DLPNO-CCSD(T)/CBS//B3LYP-D4 plus ωB97M-V/SMD solvation predicts that the aqueous cleavage of the Si-O bond of SiH2(SiH3)-OH (a cluster model of silicon) by F⁻ (with 3 extra explicit water molecules and 1 M etchant, via an associative route) (remark: this method missed its lab check; rough, as its top isn't a saddle) has a common logarithm of the transition-state theory (TST) rate per bond per second in 1 molar etchant at 25 °C of -2.9.
ωB97M-V/C-PCM//B3LYP-D4 gives Si-O bond breaking by H₃PO₄ + H₃O⁺ (aqueous, SiO_xN_y cluster model Si(NH₂)₃-OSiH₃) (1 M pre-complexed etchant, +3 explicit H2O, associative route) (remark: this method missed its lab check; the change with temperature is unreliable; probably overstates the barrier, as another protonated group would leave first) a log10 k (Eyring, per bond, k in s⁻¹, 80 °C, 1 M preassociated etchant) of 0.2 and a log10 k (Eyring, per bond, k in s⁻¹, 160 °C, 1 M preassociated etchant) of 2.5.
r2SCAN-D4/SMD//B3LYP-D4 gives the aqueous-phase reaction of HF plus H₃O⁺ with the tin silicate model cluster SnF₃–OSi(OH)₃ that breaks the Sn–O bond (pathway with the new ligand coordinating to the metal first, 3 additional explicit waters, preformed etchant complex at 1 mol/L) (remark: this method missed its lab check; the change with temperature is unreliable; the metal has fewer neighbors than in many solids, so may react far more easily than its film; the metal may hold too few waters; ωB97M-V's barriers on metals are below measured ones; forms with a further bridge, which can be much lower, were left out) a log10 k (Eyring, per bond, k in s⁻¹, 80 °C, 1 M preassociated etchant) of 8.4.
r2SCAN-D4/SMD//B3LYP-D4 gives the aqueous cleavage of the Si-Br bond of Si(SiH3)3-Br (a cluster model of silicon after a halogen's etch) by acid hydrolysis with H3O⁺ (4 further explicit waters, etchant at 1 mol/L, associative path) (remark: this method missed its lab check; the change with temperature is unreliable; rough, as its top isn't a saddle; probably too high, as the hydronium must stay beside the bond) a common logarithm of the transition-state theory (TST) rate per bond per second in 1 molar etchant at 80 °C of 3.4 and a common logarithm of the transition-state theory (TST) rate per bond per second in 1 molar etchant at 160 °C of 3.4.
ωB97M-V/C-PCM//B3LYP-D4 gives the reaction [Al(OH)₃–NH₂]⁻(aq) + HF(aq) (Al–N cleavage, cluster model of AlN in alkali) (pathway with the entering group first bound to the metal, at 1 M etchant with 3 more explicit waters) (remark: this method missed its lab check; the change with temperature is unreliable; the metal has fewer neighbors than in many solids, so may react far more easily than its film; the metal may hold too few waters; ωB97M-V's barriers on metals are below measured ones) a common logarithm of the transition-state theory (TST) rate per bond per second in 1 molar etchant at 80 °C of 10.6.
r2SCAN-D4/SMD//B3LYP-D4 predicts that the breaking of the silicon-silicon bond in Si(SiH₃)F₂-SiH₃ (a molecular model of silicon) by the OH⁻ ion in water (A-type (associative) path, +1 explicit H2O, 1 M etchant) (remark: this method missed its lab check; the change with temperature is unreliable; with so few waters the barrier may be far off) has a common logarithm of the transition-state theory (TST) rate per bond per second in 1 molar etchant at 80 °C of 7.0.
LC-ωPBE-D3(BJ)/SMD//B3LYP-D4 predicts that the aqueous oxidation of the Ge-Si bond of GeH2-Si on an edge of a ten-atom cage cut from silicon and capped with H, as on a (100) face, with Si elsewhere (a cluster model of SiGe) by peracetic acid (explicit solvation by 3 extra waters, 1 molar etchant, oxidation in more than one elementary step) (remark: this method missed its lab check; the change with temperature is unreliable; ωB97M-V's barriers for Ge and SiGe are far above those from measured etch rates) has a common logarithm of the transition-state theory (TST) rate per bond per second in 1 molar etchant at 80 °C of -8.1.
PBE0-D3(BJ)/SMD//B3LYP-D4 predicts that the breaking of the silicon-silicon bond in SiH₂(SiH₃)-SiH₃ (a molecular model of silicon) by the HF₂⁻ ion in water (with 2 extra explicit water molecules and 1 M etchant, via an associative route) (remark: this method missed its lab check; the change with temperature is unreliable) has a common logarithm of the transition-state theory (TST) rate per bond per second in 1 molar etchant at 80 °C of -4.2.
r2SCAN-D4/SMD//B3LYP-D4 predicts that the aqueous cleavage of the Ti-O bond of Ti(OH)3-OTi(OH)3 (a cluster model of TiO2) by HF2⁻ with NH4⁺ (3 further explicit waters, etchant at 1 mol/L, its parts already together, a path on which the metal first binds the new group) (remark: this method missed its lab check; the change with temperature is unreliable; B3LYP-D4 and ωB97M-V disagree, so the saddle may be misplaced; the metal has fewer neighbors than in many solids, so may react far more easily than its film; the metal may hold too few waters; ωB97M-V's barriers on metals are below measured ones; forms with a further bridge, which can be much lower, were left out) has a log10 k (Eyring, per bond, k in s⁻¹, 80 °C, 1 M preassociated etchant) of 5.2.
PBE0-D3(BJ)/SMD//B3LYP-D4 predicts that the aqueous cleavage of the Si-N bond of Si(OPO(OH)2)(OH)2-NHSiH3 (a cluster model of nitride in phosphoric acid) by HF with HCl (1 M pre-complexed etchant, +3 explicit H2O, associative route) (remark: this method missed its lab check; the change with temperature is unreliable; ωB97M-V's Si-N barriers are far below those from measured etch rates) has a log10 k (Eyring, per bond, k in s⁻¹, 80 °C, 1 M preassociated etchant) of 9.6.
r2SCAN-D4/SMD//B3LYP-D4 gives the aqueous cleavage of the Si-O bond of SiF3-OSi(OH)3 (a cluster model of SiO2) by water (2 further explicit waters, in pure water, associative path) (remark: this method missed its lab check; the change with temperature is unreliable) a log₁₀(k_TST/s⁻¹) per bond (pure H₂O, 80 °C) of 7.2 and a log₁₀(k_TST/s⁻¹) per bond (pure H₂O, 160 °C) of 6.5.
LC-ωPBE-D3(BJ)/SMD//B3LYP-D4 predicts that aqueous HO₂⁻ attack breaking the Si-O bond of Si(CH₃)(OH)₂-OSi(OH)₃, a low-k organosilicate cluster model, with no O-O cleavage in HO₂⁻ (with 3 extra explicit water molecules and 1 M etchant, via an associative route) (remark: this method missed its lab check; the change with temperature is unreliable) has a common logarithm of the transition-state theory (TST) rate per bond per second in 1 molar etchant at 80 °C of 1.9.
ωB97M-V/C-PCM//B3LYP-D4 gives the aqueous cleavage of the Si-N bond of SiF3-NHSiH3 (a cluster model of silicon nitride) by acetic acid (3 further explicit waters, etchant at 1 mol/L, associative path) (remark: this method missed its lab check; the change with temperature is unreliable; another of the molecules may react from a side branch more easily; ωB97M-V's Si-N barriers are far below those from measured etch rates) a common logarithm of the transition-state theory (TST) rate per bond per second in 1 molar etchant at 80 °C of 5.6.
PBE0-D3(BJ)/SMD//B3LYP-D4 gives the aqueous oxidation of the Si-Sb bond of SiF3-SbH2 (a cluster model of antimony-doped silicon) by peracetic acid (explicit solvation by 3 extra waters, 1 molar etchant, oxidation in more than one elementary step) (remark: this method missed its lab check; the change with temperature is unreliable) a common logarithm of the transition-state theory (TST) rate per bond per second in 1 molar etchant at 80 °C of 5.0.
PBE0-D3(BJ)/SMD//B3LYP-D4 gives HO₂⁻ cleavage of the Si–N bond in Si(NHSiH₃)F₂–NHSiH₃ (Si3N4 cluster model) in aqueous solution, without O–O bond scission (with 3 extra explicit water molecules and 1 M etchant, via an associative route) (remark: this method missed its lab check; the change with temperature is unreliable; ωB97M-V's Si-N barriers are far below those from measured etch rates) a common logarithm of the transition-state theory (TST) rate per bond per second in 1 molar etchant at 80 °C of 6.1.
ωB97M-V/C-PCM//B3LYP-D4 predicts that aqueous Si–N bond cleavage in Si(OH)₃-NHSi(NH₂)₃ (Si3N4 cluster model) by H2O with the assistance of H₃PO₄ (with 3 extra explicit water molecules and 1 M etchant, via an associative route) (remark: this method missed its lab check; the change with temperature is unreliable; ωB97M-V's Si-N barriers are far below those from measured etch rates) has a common logarithm of the transition-state theory (TST) rate per bond per second in 1 molar etchant at 80 °C of 2.7 and a common logarithm of the transition-state theory (TST) rate per bond per second in 1 molar etchant at 160 °C of 3.5.